Calculated properties

Task: estimate the r²SCAN result for a Ga atom (bonded to 4 O; to 5 O without the defect; 2.11 Å from the defect) at an O vacancy (charge +2; the missing O was bonded to 1 Ga and 3 Zn; nearest metals Ga at 2.1 Å, Zn at 2.4 Å, Zn at 2.4 Å, Zn at 2.6 Å and Zn at 3.3 Å) in a-Ga-Zn-O (cation ratio Ga:Zn = 1:2) (remark: not checked against measurements; a learned potential made the glass; includes a lasting rearrangement of the glass; without the cell's charged background, about 0.2 eV higher per unit of positive charge; with the core hole its sign may differ).
Answer: Ga 1s binding energy shift in the initial-state approximation, relative to the Ga mean in the pristine film 0.35 eV and initial-state Ga 1s core-level binding energy shift relative to the same atom in the defect-free structure -0.09 eV

Task: estimate the r²SCAN result for a Ga atom (bonded to 6 O; 3.94 Å from the defect) at interstitial H (charge -1; as a hydroxyl; nearest metals Zn at 2.2 Å, Ga at 2.6 Å, Ga at 2.7 Å, Ga at 2.8 Å and Ga at 2.9 Å) in a-Ga-Zn-O (cation ratio Ga:Zn = 5:1) (remark: not checked against measurements; a learned potential made the glass; metals trap two of the electrons; includes a lasting rearrangement of the glass; without the cell's charged background, about 0.2 eV higher per unit of positive charge; with the core hole its sign may differ).
Answer: Ga 1s binding energy shift in the initial-state approximation, relative to the Ga mean in the pristine film -0.65 eV and initial-state Ga 1s core-level binding energy shift relative to the same atom in the defect-free structure -0.34 eV

Task: estimate the r²SCAN result for a Ga atom (bonded to 5 O; 3.84 Å from the defect) at interstitial H (charge -1; as H on metal; nearest metals Ga at 1.6 Å, Ga at 2.5 Å, Ga at 3.0 Å, Ga at 3.2 Å and Ga at 3.3 Å) in amorphous Ga2O3 (remark: not checked against measurements; a learned potential made the glass; usually not the lowest form at this charge; includes a lasting rearrangement of the glass; without the cell's charged background, about 0.2 eV higher per unit of positive charge; with the core hole its sign may differ).
Answer: Ga 1s binding energy shift in the initial-state approximation, relative to the Ga mean in the pristine film -0.29 eV and initial-state Ga 1s core-level binding energy shift relative to the same atom in the defect-free structure -0.09 eV

Task: estimate the r²SCAN result for a Ga atom (bonded to 5 O; 2.41 Å from the defect) at an O vacancy with two H 4.0 and 5.8 Å away (charge +2; as one H on metal and a hydroxyl; the missing O was bonded to 3 Ga; the metals nearest to the vacant site are Ga at 2.1 Å, Ga at 2.2 Å, Ga at 2.6 Å, Ga at 2.8 Å and Ga at 3.0 Å) in a-In-Ga-O (cation ratio In:Ga = 1:5) (remark: not checked against measurements; a learned potential made the glass; includes a lasting rearrangement of the glass; without the cell's charged background, about 0.2 eV higher per unit of positive charge; with the core hole its sign may differ).
Answer: Ga 1s binding energy shift in the initial-state approximation, relative to the Ga mean in the pristine film -0.14 eV and initial-state Ga 1s core-level binding energy shift relative to the same atom in the defect-free structure -0.27 eV